{"formula": "amorphous InGaZnO4", "case": "O atom (bonded to 1 In and 3 Zn at 2.00 to 2.23 Å), defect-free, quenched sample 6", "xc": "LAK on r2SCAN geometries", "remark": "such values missed their lab check; a learned potential made the glass", "¹⁷O quadrupolar coupling constant C_Q [MHz]": 2.78}